DFT results

At the r2SCAN, with a core hole level, TbNiAl4Ge2 (R-3m) (element: Ni) shows a mean Ni 2p3/2 BE (with core hole) of 853.23 eV and a site-to-site spread in Ni 2p3/2 binding energy (max − min) of 0.00 eV.
At the r2SCAN, with a core hole level, SrNiP (P63/mmc) (element: Ni) shows a mean Ni 2p3/2 BE (with core hole) of 852.05 eV and a site-to-site spread in Ni 2p3/2 binding energy (max − min) of 0.00 eV.